DFT results

We ran LAK on r2SCAN geometries on an O atom (bonded to 3 Ga; 1.65 Å from the defect) at interstitial H (charge -1; as a hydroxyl; nearest metals Ga at 2.2 Å, Ga at 2.2 Å, Zn at 2.4 Å, Ga at 2.9 Å and Ga at 3.1 Å) in a-Ga-Zn-O (cation ratio Ga:Zn = 2:1) (remark: such values missed their lab check; a learned potential made the glass; metals trap two of the electrons) and found that its nuclear quadrupole coupling constant C_Q of ¹⁷O is 4.10 MHz.
We ran HSE06 on r2SCAN geometries on an O atom (bonded to 2 Ga and 1 Zn at 1.81 to 2.02 Å) in amorphous Ga-Zn oxide (Ga:Zn = 5:1) (defect-free, quenched sample 5) (remark: such values missed their lab check; a learned potential made the glass) and found that its nuclear quadrupole coupling constant C_Q of ¹⁷O is 5.39 MHz.
When an O atom (bonded to 2 Ga and 2 Zn; to 2 Ga and 1 Zn without the defect; 3.11 Å from the defect) at interstitial H (charge -1; as a hydroxyl; nearest metals Zn at 2.2 Å, Zn at 2.4 Å, Ga at 2.5 Å, Ga at 3.0 Å and Ga at 3.0 Å) in amorphous Ga-Zn oxide (Ga:Zn = 1:1) is calculated with r2SCAN (remark: such values missed their lab check; a learned potential made the glass; metals trap two of the electrons; includes a lasting rearrangement of the glass), the nuclear quadrupole coupling constant C_Q of ¹⁷O is -3.16 MHz and the η (EFG) is 0.48.
We ran HSE06 on r2SCAN geometries on an O atom (bonded to 1 In, 1 Ga and 1 Zn at 1.83 to 2.03 Å) in amorphous In-Ga-Zn oxide (In:Ga:Zn = 3:2:1) (defect-free, quenched sample 7) (remark: such values missed their lab check; a learned potential made the glass) and found that its nuclear quadrupole coupling constant C_Q of ¹⁷O is 5.66 MHz.
When an O atom (of a hydroxyl; neighbours Zn at 1.99 Å (which has 4 O), Zn at 2.13 Å (4 O), Zn at 2.16 Å (5 O); H at 0.987 Å; 0.99 Å from the defect) at interstitial H (charge +1; as a hydroxyl; nearest metals Zn at 2.3 Å, Zn at 2.5 Å, Zn at 2.5 Å, Zn at 2.6 Å and Ga at 2.8 Å) in amorphous indium gallium zinc oxide with an atomic ratio of In:Ga:Zn = 2:1:3 is calculated with r2SCAN (remark: such values missed their lab check; a learned potential made the glass), the nuclear quadrupole coupling constant C_Q of ¹⁷O is -4.57 MHz and the η (EFG) is 0.58.
We ran r2SCAN on an O atom (bonded to 2 In and 2 Zn; 3.92 Å from the defect) at interstitial H (charge -1; as a hydroxyl; nearest metals Zn at 2.4 Å, Zn at 2.6 Å, In at 2.7 Å, In at 2.8 Å and In at 2.8 Å) in a-In-Zn-O (cation ratio In:Zn = 2:1) (remark: such values missed their lab check; a learned potential made the glass; it may ionize in a larger cell; metals trap two of the electrons, and in HSE06 such forms are almost never as stable as charge +1) and found that its nuclear quadrupole coupling constant C_Q of ¹⁷O is 4.52 MHz and its η (EFG) is 0.33.
When an O atom (bonded to 3 In and 1 Ga; 3.11 Å from the defect) at interstitial H (charge +1; as a hydroxyl; nearest metals Ga at 2.5 Å, In at 2.6 Å, Ga at 2.6 Å, In at 2.7 Å and In at 2.9 Å) in a-In-Ga-O (cation ratio In:Ga = 1:2) is calculated with r2SCAN (remark: such values missed their lab check; a learned potential made the glass), the nuclear quadrupole coupling constant C_Q of ¹⁷O is 1.41 MHz and the η (EFG) is 0.64.
We ran HSE06 on r2SCAN geometries on an O atom (bonded to 1 Ga and 2 Zn; 2.94 Å from the defect) at an O vacancy holding two H (charge +2; as one H on metal and a hydroxyl; the missing O was bonded to 1 Ga and 3 Zn; nearest metals Ga at 1.7 Å, Zn at 2.3 Å, Zn at 2.8 Å, Zn at 3.0 Å and Zn at 3.4 Å) in amorphous Ga-Zn oxide (Ga:Zn = 1:2) (remark: such values missed their lab check; a learned potential made the glass) and found that its nuclear quadrupole coupling constant C_Q of ¹⁷O is 4.74 MHz.
We ran HSE06 on r2SCAN geometries on an O atom (bonded to 2 Ga and 1 Zn; 3.18 Å from the defect) at interstitial H (charge -1; as H on metal; nearest metals Zn at 1.6 Å, Zn at 1.8 Å, Zn at 3.1 Å, Zn at 3.2 Å and Ga at 3.3 Å) in a-Ga-Zn-O (cation ratio Ga:Zn = 1:5) (remark: such values missed their lab check; a learned potential made the glass; usually not the lowest form at this charge; the sign means little, as η is near 1) and found that its nuclear quadrupole coupling constant C_Q of ¹⁷O is -4.77 MHz.
When an O atom (bonded to 4 In; 2.78 Å from the defect) at an O vacancy holding one H (charge -1; as H on metal; the missing O was bonded to 2 In and 1 Ga; nearest metals In at 1.6 Å, Ga at 1.8 Å, In at 2.2 Å, In at 3.5 Å and In at 3.5 Å) in a-In-Ga-O (cation ratio In:Ga = 2:1) is calculated with r2SCAN (remark: such values missed their lab check; a learned potential made the glass; it may ionize in a larger cell; metals trap two of the electrons, and in HSE06 such forms are almost never as stable as charge +1; the sign means little, as η is near 1), the nuclear quadrupole coupling constant C_Q of ¹⁷O is 2.26 MHz and the η (EFG) is 0.96.
When an O atom (bonded to 1 In and 2 Ga; 2.74 Å from the defect) at an O vacancy holding one H (charge +1; as H on metal; the missing O was bonded to 3 Ga and 1 Zn; nearest metals Ga at 1.8 Å, Ga at 2.0 Å, Ga at 2.4 Å, Zn at 2.6 Å and Ga at 3.6 Å) in amorphous In-Ga-Zn oxide (In:Ga:Zn = 1:4:1) is calculated with r2SCAN (remark: such values missed their lab check; a learned potential made the glass), the nuclear quadrupole coupling constant C_Q of ¹⁷O is 3.68 MHz and the η (EFG) is 0.82.
When an O atom (bonded to 2 Ga and 1 Zn at 1.80 to 2.00 Å) in non-crystalline InGaZnO4 formed by cooling at 3 kelvin per picosecond (defect-free quenched configuration #6) is calculated with r2SCAN (remark: such values missed their lab check; a learned potential made the glass), the nuclear quadrupole coupling constant C_Q of ¹⁷O is 5.39 MHz and the η (EFG) is 0.68.
We ran HSE06 on r2SCAN geometries on an O atom (bonded to 3 In; 3.94 Å from the defect) at an O vacancy (charge +2; the missing O was bonded to 2 In and 1 Ga; nearest metals Ga at 2.3 Å, In at 2.5 Å, In at 2.5 Å, Ga at 2.6 Å and In at 2.9 Å) in a-In-Ga-O (cation ratio In:Ga = 3:1) (remark: such values missed their lab check; a learned potential made the glass) and found that its nuclear quadrupole coupling constant C_Q of ¹⁷O is 3.02 MHz.
We ran HSE06 on r2SCAN geometries on an O atom (neighbours Ga at 1.94 Å (which has 5 O), Ga at 1.98 Å (5 O), Zn at 1.99 Å (4 O), Zn at 2.48 Å (4 O); 2.53 Å from the defect) at an O vacancy (charge 0; the missing O was bonded to 1 In and 2 Zn; nearest metals Zn at 1.6 Å, In at 1.6 Å, Zn at 1.9 Å, Ga at 3.4 Å and Ga at 3.6 Å) in amorphous indium gallium zinc oxide with an atomic ratio of In:Ga:Zn = 1:2:1 (remark: such values missed their lab check; a learned potential made the glass) and found that its nuclear quadrupole coupling constant C_Q of ¹⁷O is 5.54 MHz and its η (EFG) is 0.39.
We ran HSE06 on r2SCAN geometries on an O atom (bonded to 2 In and 1 Ga; 3.82 Å from the defect) at interstitial H (charge -1; as a hydroxyl; nearest metals Ga at 2.4 Å, Ga at 2.6 Å, Ga at 2.6 Å, In at 2.7 Å and In at 3.4 Å) in a-In-Ga-O (cation ratio In:Ga = 1:1) (remark: such values missed their lab check; a learned potential made the glass; metals trap two of the electrons, and in HSE06 such forms are almost never as stable as charge +1) and found that its nuclear quadrupole coupling constant C_Q of ¹⁷O is 4.01 MHz.
When an O atom (bonded to 3 Ga; 3.88 Å from the defect) at interstitial H (charge -1; as a hydroxyl; nearest metals Ga at 2.4 Å, In at 2.6 Å, Ga at 2.7 Å, Ga at 2.9 Å and Ga at 2.9 Å) in a-In-Ga-O (cation ratio In:Ga = 1:5) is calculated with HSE06 on r2SCAN geometries (remark: such values missed their lab check; a learned potential made the glass; metals trap two of the electrons, and in HSE06 such forms are almost never as stable as charge +1), the nuclear quadrupole coupling constant C_Q of ¹⁷O is 6.49 MHz.